Q: What does r2SCAN+U+rVV10 give for TlCoIrCl6 in C2?
A: The E above hull is 38 meV per atom, the crystallographic density Dx is 4.71 g/cm3 and the ΔEf with SOC is -0.874 eV atom⁻¹.

Task: estimate the r2SCAN result for monoclinic Ba-Pt-Sn compound BaPt2Sn2 in C2/m.
Answer: N(EF) 0.35 per eV per atom

Task: estimate the r2SCAN+rVV10 shifted to the HSE06 gap result for C14H20O2 in P21/c.
Answer: optical absorption edge at 1 μm⁻¹ (direct transitions only) 3.97 eV, computed onset energy in excess of the band gap Eg 1.00 eV, optical absorption edge at 10 μm⁻¹ (direct transitions only) 4.37 eV, 589 nm absorption coefficient due to k-conserving transitions 0.00 per μm and theoretical maximum power conversion efficiency of a 0.5 μm thick solar cell from direct absorption 0.8 %

Q: What does r2SCAN give for tetragonal Sr-Mg-Ir compound SrMg9Ir2 in I41/amd?
A: The bare plasma frequency ωpl is 2.90 eV, the root mean square (RMS) electron velocity on the Fermi surface is 4.11 ×10⁵ m/s, the ρλ is 25.6 ×10⁻¹⁶ Ω m², the lowest plasma frequency ωp is 2.78 eV, the largest principal plasma frequency is 3.13 eV and the ρλ along the most favorable axis is 22.1 ×10⁻¹⁶ Ω m².

Q: What does r2SCAN give for monoclinic K2HfCl2F4 in C2/m?
A: The volume is 20 A^3/atom.

Experimentally, CrSi (P213) has a formation enthalpy of -15 kcal/mol, or -0.325 eV/atom (298 K).
Q: What does r2SCAN give for tetragonal CrSi (chromium silicide) in P4/nmm?
A: The ΔHf is -0.1 eV atom⁻¹.

Q: What does r2SCAN give for hexagonal AcReH9 (actinium rhenium hydride) in P63/mmc?
A: The Ac-site Vzz is -20.9 ×10²¹ V/m², the ηQ(Ac) is 0.00, the Re-site Vzz is -2.19 ×10²¹ V/m², the ηQ(Re) is 0.02, the modulus of the rhenium nuclear quadrupole coupling e²Qq/h is 103 MHz and the highest NQR transition frequency for Re is 30.9 MHz.

Task: estimate the r2SCAN shifted to the HSE06 gap result for orthorhombic CePtH5 (cerium platinum hydride) in Imm2.
Answer: a-axis refractive index at 589 nm 3.05, refractive index nb at 589 nm 2.43 and RI at 589 nm (along c) 2.50

Task: estimate the r2SCAN result for TiGaAl2 in I4/mmm.
Answer: N(EF) 0.36 per eV per atom

Q: What does r2SCAN give for tetragonal Cr-Rh-Pt compound Cr4Rh4Pt5 in I4/m?
A: The Fermi-level DOS projected onto Cr 3d orbitals (per eV per Cr atom) is 0.88, the Fermi-level DOS projected onto Rh 4d orbitals (per eV per Rh atom) is 1.12 and the Fermi-level DOS projected onto Pt 5d orbitals (per eV per Pt atom) is 0.61.

Q: What does r2SCAN+rVV10 give for monoclinic Co(BC4N4)2·2H2O in C2?
A: The electron DOS mass mde is 15 m₀, the NC (300 K) is 1.4e+21 cm^-3, the ΔE to next CB (same spin) is 0.00 eV, the separation between the spin-up and spin-down conduction band minima is 1.93 eV, the density of states effective mass of holes is 16 m₀ and the valence band effective density of states Nv at 300 K is 1.6e+21 cm^-3.

Q: What does r2SCAN give for orthorhombic Mo-Ni-Pt compound MoNiPt2 in Pmmn?
A: The abs. cross section per particle volume (small sphere in water, 400–700 nm) is 7.1 μm²/μm³ and the abs. cross section per particle volume (small sphere in water, 700–1350 nm) is 2.6 μm²/μm³.

Task: estimate the r2SCAN+rVV10 result for RbBiSiTe4 in P21/m.
Answer: volume 36 A^3/atom

Task: estimate the r2SCAN result for Ca2SnRuO6 in P21/c.
Answer: average ruthenium spin moment with its induced spin polarisation included 2 μB

Q: What does r2SCAN+rVV10 give for monoclinic La4Bi2PTe in P2/m?
A: The unscreened plasma energy of the conduction electrons is 2.97 eV, the minimum unscreened ħω_p over polarizations is 2.89 eV, the lowest plasmon energy ħω_pl is 0.82 eV, the transparency bandwidth above the plasmon resonance is 0.01 eV, the fraction of incident sunlight absorbed by an opaque specimen is 65 % and the VLT (10 nm film) is 42 %.

Task: estimate the r2SCAN result for tetragonal Hf-Ni-Cu compound Hf2Ni2Cu in P4/mbm.
Answer: product of resistivity and electron mean free path along the least favourable axis 14.6 ×10⁻¹⁶ Ω m²